At the DFT (r2SCAN) level, Y2Pt3Cu in P63/mmc shows a net magnetization of 0.00 μB/atom.